First-principles data

Calculations on an O atom (bonded to 1 Ga and 3 Zn; 3.18 Å from the defect) at an O vacancy with one H 4.2 Å away (charge -1; as H on metal; the missing O was bonded to 1 In and 3 Zn; the metals nearest to the vacant site are Ga at 1.5 Å, In at 1.8 Å, Zn at 2.5 Å, Zn at 2.6 Å and Zn at 3.3 Å) in amorphous oxide with a metal composition of In:Ga:Zn = 1:1:4 with HSE06 on r²SCAN geometries (remark: such values missed their lab check; a learned potential made the glass; metals trap two of the electrons, and in HSE06 such forms are almost never as stable as charge +1) yield a ¹⁷O NMR quadrupolar coupling parameter C_Q of -2.68 MHz.
Calculations on an O atom (bonded to 2 In and 2 Zn; 3.81 Å from the defect) at interstitial H (charge +1; as a hydroxyl; nearest metals Ga at 2.3 Å, Ga at 2.6 Å, In at 2.8 Å, Zn at 2.9 Å and In at 3.0 Å) in a-InGaZnO<sub>4</sub> model prepared by cooling at 3 K/ps with HSE06 on r²SCAN geometries (remark: such values missed their lab check; a learned potential made the glass; includes a lasting rearrangement of the glass) yield a ¹⁷O NMR quadrupolar coupling parameter C_Q of -2.49 MHz.
Calculations on an O atom (bonded to 3 In; 3.36 Å from the defect) at an O vacancy (charge 0; the missing O was bonded to 3 In and 1 Zn; nearest metals In at 2.1 Å, In at 2.1 Å, Zn at 2.6 Å, In at 2.9 Å and Zn at 3.7 Å) in amorphous oxide with a metal composition of In:Ga:Zn = 10:1:1 with HSE06 on r²SCAN geometries (remark: such values missed their lab check; a learned potential made the glass) yield a ¹⁷O NMR quadrupolar coupling parameter C_Q of 3.25 MHz.
Calculations on an O atom (bonded to 3 Ga at 1.79 to 1.93 Å) in amorphous GaZnO_x (Ga/Zn = 5/1) (non-defective cell, melt-quench realization 8) with LAK on r²SCAN geometries (remark: such values missed their lab check; a learned potential made the glass) yield a ¹⁷O NMR quadrupolar coupling parameter C_Q of 4.94 MHz.
With r2SCAN, we obtain for an O atom (neighbours Ga at 1.81 Å (which has 4 O), Ga at 1.82 Å (4 O), Zn at 2.10 Å (4 O); 2.58 Å from the defect) at interstitial H (charge -1; as H on metal; nearest metals Zn at 1.7 Å, Zn at 1.7 Å, Ga at 3.1 Å, Ga at 3.2 Å and Ga at 3.4 Å) in amorphous GaZnO_x (Ga/Zn = 1/1) (remark: such values missed their lab check; a learned potential made the glass; usually not the lowest form at this charge) a ¹⁷O NMR quadrupolar coupling parameter C_Q of 5.65 MHz and a η<sub>Q</sub> of 0.19.
With r2SCAN, we obtain for an O atom (bonded to 2 In and 2 Zn; 3.33 Å from the defect) at interstitial H (charge -1; as H on metal; nearest metals In at 1.9 Å, In at 2.0 Å, Zn at 2.5 Å, Zn at 2.8 Å and In at 3.0 Å) in amorphous InZnO_x (In/Zn = 2/1) (remark: such values missed their lab check; a learned potential made the glass; usually not the lowest form at this charge) a ¹⁷O NMR quadrupolar coupling parameter C_Q of 2.52 MHz and a η<sub>Q</sub> of 0.70.
Calculations on an O atom (bonded to 1 In and 3 Zn at 1.96 to 2.11 Å) in amorphous InZnO_x (In/Zn = 1/1) (non-defective cell, melt-quench realization 6) with LAK on r²SCAN geometries (remark: such values missed their lab check; a learned potential made the glass) yield a ¹⁷O NMR quadrupolar coupling parameter C_Q of 1.79 MHz.
With r²SCAN with semicore states, we obtain for an O atom (bonded to 2 Ga and 2 Zn at 1.83 to 2.22 Å) in amorphous GaZnO_x (Ga/Zn = 2/1) (non-defective cell, melt-quench realization 3) (remark: such values missed their lab check; a learned potential made the glass; the sign means little, as η is near 1) a ¹⁷O NMR quadrupolar coupling parameter C_Q of -2.72 MHz.
With r2SCAN, we obtain for an O atom (bonded to 1 In and 3 Zn; 3.07 Å from the defect) at an O vacancy holding two H (charge +2; as one H on metal and a hydroxyl; the missing O was bonded to 2 In and 2 Zn; nearest metals Zn at 1.9 Å, Zn at 1.9 Å, In at 2.6 Å, In at 2.9 Å and Zn at 3.3 Å) in amorphous InZnO_x (In/Zn = 1/5) (remark: such values missed their lab check; a learned potential made the glass) a ¹⁷O NMR quadrupolar coupling parameter C_Q of 2.16 MHz and a η<sub>Q</sub> of 0.39.
With HSE06 on r²SCAN geometries, we obtain for an O atom (bonded to 4 In; 3.07 Å from the defect) at an O vacancy holding one H (charge +1; as H on metal; the missing O was bonded to 2 In, 1 Ga and 1 Zn; nearest metals Ga at 1.8 Å, Zn at 2.3 Å, In at 2.6 Å, In at 2.9 Å and In at 3.1 Å) in amorphous oxide with a metal composition of In:Ga:Zn = 3:1:1 (remark: such values missed their lab check; a learned potential made the glass) a ¹⁷O NMR quadrupolar coupling parameter C_Q of 2.63 MHz.
With r2SCAN, we obtain for an O atom (bonded to 1 In and 3 Zn; 2.76 Å from the defect) at interstitial H (charge +1; as a hydroxyl; nearest metals Zn at 2.4 Å, Zn at 2.4 Å, Zn at 2.5 Å, In at 2.8 Å and Ga at 2.8 Å) in amorphous oxide with a metal composition of In:Ga:Zn = 1:3:6 (remark: such values missed their lab check; a learned potential made the glass; includes a lasting rearrangement of the glass) a ¹⁷O NMR quadrupolar coupling parameter C_Q of -2.21 MHz and a η<sub>Q</sub> of 0.51.
With LAK on r²SCAN geometries, we obtain for an O atom (bonded to 2 In and 1 Ga; 2.56 Å from the defect) at an O vacancy holding two H (charge 0; as two H on metals; the missing O was bonded to 2 In and 1 Ga; nearest metals Ga at 2.0 Å, In at 2.0 Å, In at 2.2 Å, Ga at 3.2 Å and Ga at 3.4 Å) in amorphous In-Ga-Zn oxide (In:Ga:Zn = 3:2:1) (remark: such values missed their lab check; a learned potential made the glass) a ¹⁷O NMR quadrupolar coupling parameter C_Q of 4.22 MHz.
With r²SCAN with semicore states, we obtain for an O atom (bonded to 3 In at 2.05 to 2.10 Å) in amorphous In-Ga oxide (In:Ga = 2:1) (defect-free, quenched sample 6) (remark: such values missed their lab check; a learned potential made the glass) a ¹⁷O NMR quadrupolar coupling parameter C_Q of 4.30 MHz.
With HSE06 on r²SCAN geometries, we obtain for an O atom (bonded to 1 Ga and 3 Zn; 3.97 Å from the defect) at an O vacancy holding one H (charge +1; as H on metal; the missing O was bonded to 1 Ga and 3 Zn; nearest metals Ga at 1.7 Å, Zn at 2.2 Å, Zn at 2.3 Å, Zn at 2.6 Å and Zn at 3.4 Å) in amorphous GaZnO_x (Ga/Zn = 1/2) (remark: such values missed their lab check; a learned potential made the glass) a ¹⁷O NMR quadrupolar coupling parameter C_Q of 2.91 MHz.
With LAK on r²SCAN geometries, we obtain for an O atom (bonded to 3 In; 3.26 Å from the defect) at interstitial H (charge -1; as H on metal; nearest metals In at 1.8 Å, In at 1.9 Å, Zn at 2.7 Å, Zn at 3.4 Å and In at 3.4 Å) in amorphous In-Ga-Zn oxide (In:Ga:Zn = 5:1:3) (remark: such values missed their lab check; a learned potential made the glass; usually not the lowest form at this charge; includes a lasting rearrangement of the glass) a ¹⁷O NMR quadrupolar coupling parameter C_Q of 4.67 MHz.
Calculations on an O atom (bonded to 1 In and 2 Zn; 2.88 Å from the defect) at interstitial H (charge -1; as H on metal; nearest metals Zn at 1.7 Å, In at 2.2 Å, In at 2.4 Å, Zn at 3.1 Å and In at 3.1 Å) in amorphous InZnO_x (In/Zn = 5/1) with LAK on r²SCAN geometries (remark: such values missed their lab check; a learned potential made the glass; usually not the lowest form at this charge; includes a lasting rearrangement of the glass) yield a ¹⁷O NMR quadrupolar coupling parameter C_Q of 4.47 MHz.
Calculations on an O atom (bonded to 3 Ga; 2.86 Å from the defect) at an O vacancy (charge +2; the missing O was bonded to 3 Ga; nearest metals Ga at 1.9 Å, Ga at 2.1 Å, Ga at 2.4 Å, Ga at 3.1 Å and In at 3.3 Å) in amorphous InGaO_x (In/Ga = 1/2) with r2SCAN (remark: such values missed their lab check; a learned potential made the glass) yield a ¹⁷O NMR quadrupolar coupling parameter C_Q of 5.88 MHz and a η<sub>Q</sub> of 0.38.
With HSE06 on r²SCAN geometries, we obtain for an O atom (bonded to 3 In; 3.31 Å from the defect) at an O vacancy (charge +2; the missing O was bonded to 2 In and 2 Zn; nearest metals In at 2.4 Å, In at 2.4 Å, Zn at 2.6 Å, Zn at 3.4 Å and Zn at 3.5 Å) in amorphous oxide with a metal composition of In:Ga:Zn = 2:1:3 (remark: such values missed their lab check; a learned potential made the glass) a ¹⁷O NMR quadrupolar coupling parameter C_Q of 6.40 MHz.
Calculations on an O atom (bonded to 2 In and 2 Zn; 2.60 Å from the defect) at interstitial H (charge -1; as a hydroxyl; nearest metals Zn at 2.4 Å, Zn at 2.4 Å, Zn at 2.5 Å, Zn at 2.8 Å and In at 2.9 Å) in amorphous oxide with a metal composition of In:Ga:Zn = 1:1:2 with r2SCAN (remark: such values missed their lab check; a learned potential made the glass; it may ionize in a larger cell; metals trap two of the electrons, and in HSE06 such forms are almost never as stable as charge +1; includes a lasting rearrangement of the glass) yield a ¹⁷O NMR quadrupolar coupling parameter C_Q of 2.59 MHz and a η<sub>Q</sub> of 0.17.
With LAK on r²SCAN geometries, we obtain for an O atom (bonded to 1 In and 3 Zn at 1.95 to 2.13 Å) in amorphous InZnO_x (In/Zn = 1/2) (non-defective cell, melt-quench realization 6) (remark: such values missed their lab check; a learned potential made the glass) a ¹⁷O NMR quadrupolar coupling parameter C_Q of -3.03 MHz.
With r²SCAN with semicore states, we obtain for an O atom (bonded to 1 In and 2 Ga at 1.84 to 2.19 Å) in amorphous In-Ga oxide (In:Ga = 1:5) (defect-free, quenched sample 4) (remark: such values missed their lab check; a learned potential made the glass) a ¹⁷O NMR quadrupolar coupling parameter C_Q of 6.44 MHz.
Calculations on an O atom (bonded to 2 In and 1 Ga; 3.90 Å from the defect) at an O vacancy (charge +2; the missing O was bonded to 1 In and 2 Ga; nearest metals Ga at 2.1 Å, In at 2.3 Å, Ga at 2.4 Å, Ga at 3.0 Å and In at 3.5 Å) in amorphous InGaO_x (In/Ga = 1/1) with LAK on r²SCAN geometries (remark: such values missed their lab check; a learned potential made the glass) yield a ¹⁷O NMR quadrupolar coupling parameter C_Q of 4.65 MHz.
Calculations on an O atom (bonded to 4 In at 2.08 to 2.36 Å) in amorphous In-Ga oxide (In:Ga = 3:1) (defect-free, quenched sample 6) with LAK on r²SCAN geometries (remark: such values missed their lab check; a learned potential made the glass) yield a ¹⁷O NMR quadrupolar coupling parameter C_Q of 1.41 MHz.
Calculations on an O atom (bonded to 3 Ga at 1.81 to 1.97 Å) (the higher in coupling of 2 such) in amorphous Ga2O3 (defect-free, quenched sample 7) with r²SCAN with semicore states (remark: such values missed their lab check; a learned potential made the glass) yield a ¹⁷O NMR quadrupolar coupling parameter C_Q of 4.65 MHz.
Calculations on an O atom (bonded to 4 Zn at 1.92 to 2.16 Å) in amorphous InZnO_x (In/Zn = 1/3) (non-defective cell, melt-quench realization 5) with r²SCAN with semicore states (remark: such values missed their lab check; a learned potential made the glass) yield a ¹⁷O NMR quadrupolar coupling parameter C_Q of -2.78 MHz.
Calculations on an O atom (bonded to 1 In and 2 Ga; 2.88 Å from the defect) at interstitial H (charge -1; as H on metal; nearest metals Ga at 1.6 Å, Zn at 2.2 Å, Zn at 2.6 Å, Ga at 3.1 Å and Ga at 3.2 Å) in amorphous oxide with a metal composition of In:Ga:Zn = 1:2:1 with r2SCAN (remark: such values missed their lab check; a learned potential made the glass; usually not the lowest form at this charge; includes a lasting rearrangement of the glass) yield a ¹⁷O NMR quadrupolar coupling parameter C_Q of 5.90 MHz and a η<sub>Q</sub> of 0.25.
Calculations on an O atom (neighbours Ga at 1.89 Å (which has 4 O), Zn at 2.01 Å (4 O), Zn at 2.15 Å (3 O), In at 2.21 Å (6 O); 2.66 Å from the defect) at interstitial H (charge -1; as H on metal; nearest metals Zn at 1.6 Å, Zn at 1.7 Å, In at 3.1 Å, In at 3.4 Å and Zn at 3.4 Å) in amorphous oxide with a metal composition of In:Ga:Zn = 5:1:6 with r2SCAN (remark: such values missed their lab check; a learned potential made the glass; usually not the lowest form at this charge; includes a lasting rearrangement of the glass; the sign means little, as η is near 1) yield a ¹⁷O NMR quadrupolar coupling parameter C_Q of 2.88 MHz and a η<sub>Q</sub> of 0.97.
Calculations on an O atom (bonded to 3 In at 2.12 to 2.16 Å) in amorphous oxide with a metal composition of In:Ga:Zn = 2:3:1 (non-defective cell, melt-quench realization 8) with r²SCAN with semicore states (remark: such values missed their lab check; a learned potential made the glass) yield a ¹⁷O NMR quadrupolar coupling parameter C_Q of 5.28 MHz.
Calculations on an O atom (bonded to 1 In and 2 Zn; 3.90 Å from the defect) at an O vacancy holding two H (charge 0; as two H on metals; the missing O was bonded to 2 Ga and 1 Zn; nearest metals Ga at 1.8 Å, Ga at 2.4 Å, Zn at 2.6 Å, Ga at 3.0 Å and Ga at 3.6 Å) in amorphous oxide with a metal composition of In:Ga:Zn = 1:4:1 with r2SCAN (remark: such values missed their lab check; a learned potential made the glass; includes a lasting rearrangement of the glass) yield a ¹⁷O NMR quadrupolar coupling parameter C_Q of 4.16 MHz and a η<sub>Q</sub> of 0.37.
Calculations on an O atom (bonded to 1 In, 2 Ga and 1 Zn; 3.97 Å from the defect) at interstitial H (charge +1; as a hydroxyl; nearest metals In at 2.5 Å, Zn at 2.5 Å, In at 2.6 Å, In at 2.8 Å and In at 3.0 Å) in amorphous oxide with a metal composition of In:Ga:Zn = 4:1:1 with r2SCAN (remark: such values missed their lab check; a learned potential made the glass) yield a ¹⁷O NMR quadrupolar coupling parameter C_Q of -2.72 MHz and a η<sub>Q</sub> of 0.46.
Calculations on an O atom (bonded to 1 Ga and 2 Zn at 1.82 to 2.04 Å) in amorphous Ga-Zn oxide (Ga:Zn = 1:5) (defect-free, quenched sample 3) with LAK on r²SCAN geometries (remark: such values missed their lab check; a learned potential made the glass; the sign means little, as η is near 1) yield a ¹⁷O NMR quadrupolar coupling parameter C_Q of 4.46 MHz.
Calculations on an O atom (bonded to 4 In; 3.90 Å from the defect) at an O vacancy holding one H (charge -1; as H on metal; the missing O was bonded to 3 In; nearest metals In at 1.7 Å, In at 1.9 Å, In at 2.2 Å, In at 3.3 Å and In at 3.7 Å) in amorphous In2O3 with LAK on r²SCAN geometries (remark: such values missed their lab check; a learned potential made the glass; the structure isn't a minimum in HSE06; it may ionize in a larger cell; metals trap two of the electrons, and in HSE06 such forms are almost never as stable as charge +1) yield a ¹⁷O NMR quadrupolar coupling parameter C_Q of 2.46 MHz.